First-principles data

formula & symmetry & system & theory & result \\
\hline
SnHfBa$_{2}$O$_{6}$ & R$\bar{3}$m & - & DFT-HSE06 & calculated band gap 4.58 eV \\
lanthanum disilicide & P6/mmm & - & DFT-PBEsol & ω$_{log}$ 17.5 meV; λ$_{L}$ (clean limit) 45 nm; coherence length ξ of the defect-free superconductor 40 nm; spread of SC gap Δ(k) over the FS 21 %; λ × mean-squared phonon energy 580 meV² \\
strontium zirconium trioxide & P4/mbm & - & G0W0@r2SCAN & minimum direct G0W0 band gap (r2SCAN starting point) 5.65 eV; E$_{g}$,dir − E$_{g}$ (G0W0 on r2SCAN) 0.21 eV \\
MnScGe & P$\bar{6}$2m & - & DFT-r2SCAN & density 5.53 g/cm^3; E$_{compound}$ − E$_{competing}$ phases -48 meV/atom; cohesion energy 4.39 eV/atom; DOS at the Fermi level 0.61 per eV per atom \\
AlLi$_{3}$S$_{3}$ & P1 & - & r2SCAN+rVV10 & calculated band gap 4.47 eV \\
PbMgLu & P$\bar{6}$2m & no spin & DFT-r2SCAN & density 8.92 g/cm^3; cohesion energy 3.29 eV/atom; DOS at the Fermi level 0.906 per eV per atom \\
Cu5ScS4 & P-42m & - & DFT-r2SCAN & density 4.87 g/cm^3; E$_{compound}$ − E$_{competing}$ phases 122 meV/atom; cohesion energy 4.14 eV/atom \\
BaFeGaO4 & C2 & - & r2SCAN+rVV10 & atomic volume 15.8 A^3/atom \\